First-principles data

TiCrCo2 in Fm-3m
functional: PBE
density ρ: 7.23 g/cm³
energy above the convex hull of competing phases: 92 meV per atom
energy of cohesion: 5.01 eV atom⁻¹
electronic density of states at the Fermi level N(E_F): 0.60 per eV per atom